First-principles data

Task: estimate the r²SCAN result for KNa2BO3 (space group Pmmn).
Answer: rigidity modulus 20 GPa and E 53 GPa

Task: estimate the r²SCAN result for ScPd5Al2 (space group I4/mmm).
Answer: rigidity modulus 73 GPa and E 189.7 GPa

Q: What does r²SCAN give for MnS (space group P6_3/mmc)?
A: The rigidity modulus is 41 GPa and the E is 105 GPa.

Task: estimate the r²SCAN result for Ti8AlC4 (space group I4/m).
Answer: rigidity modulus 73 GPa and E 190 GPa

Task: estimate the r²SCAN result for MoCoP (space group Pnma).
Answer: rigidity modulus 131 GPa and E 339 GPa

Task: estimate the r²SCAN result for Sr6BiAl(BO3)6 (space group R-3).
Answer: rigidity modulus 46 GPa and E 117 GPa

Task: estimate the r²SCAN result for rutile SnO2 (space group P4_2/mnm).
Answer: rigidity modulus 99 GPa and E 256 GPa
Experimentally, SnO2 (P42/mnm) has a shear modulus of 98 GPa (polycrystal, 293 K) and a Young's modulus of 263 GPa (298 K).

Q: What does r2SCAN+U give for RbFeIO6 (space group P312)?
A: The rigidity modulus is 24 GPa and the E is 63 GPa.

Q: What does r²SCAN give for CaMnSe2 (space group R-3m)?
A: The rigidity modulus is 34 GPa and the E is 86 GPa.

Task: estimate the r²SCAN result for spinel MnCr2S4 (space group Fd-3m).
Answer: rigidity modulus 37 GPa and E 97 GPa

Q: What does r²SCAN give for delta′-SrSiO3?
A: The rigidity modulus is 45 GPa and the E is 115 GPa.

Q: What does r²SCAN give for Fe3GaSn2 (space group P6/mmm)?
A: The rigidity modulus is 63 GPa and the E is 157 GPa.

Q: What does r²SCAN give for FeCo3Al2 (space group P4/mmm)?
A: The rigidity modulus is 125 GPa and the E is 307 GPa.

Task: estimate the r²SCAN result for Ni3Zn (space group I4/mmm).
Answer: rigidity modulus 80 GPa and E 211 GPa

Q: What does r²SCAN give for KMo3Se3 (space group P63/m)?
A: The rigidity modulus is 20 GPa and the E is 51 GPa.

Task: estimate the r2SCAN+rVV10 result for α-B.
Answer: rigidity modulus 211 GPa and E 478 GPa
In experiments on B (phase not stated), the shear modulus is 203 GPa. In experiments on B (rhombohedral, R-3m), the Young's modulus is 441 GPa.

Q: What does r²SCAN give for Sc2Cr3Si4 (space group P4_12_12)?
A: The rigidity modulus is 103 GPa and the E is 235 GPa.

Q: What does r2SCAN+U give for LiVOF3 (space group P2_1)?
A: The rigidity modulus is 31 GPa and the E is 75 GPa.

Q: What does r²SCAN give for Ba2Cu2O3 (space group C2/m)?
A: The rigidity modulus is 18 GPa and the E is 48 GPa.

Task: estimate the r2SCAN+rVV10 result for NaCaP3O9 (space group P-1).
Answer: rigidity modulus 32 GPa and E 83 GPa

Task: estimate the r²SCAN result for SrCu3Ga2 (space group Cmcm).
Answer: rigidity modulus 35 GPa and E 91 GPa

Task: estimate the r²SCAN result for In3Te2 (space group R-3m).
Answer: rigidity modulus 19 GPa and E 47 GPa

Task: estimate the r2SCAN+U result for Ba3V4O13 (space group C2/c).
Answer: rigidity modulus 15 GPa and E 41 GPa

Task: estimate the r²SCAN result for CuAu-ordered Ga2SbAs (space group P-4m2).
Answer: rigidity modulus 39.8 GPa and E 98 GPa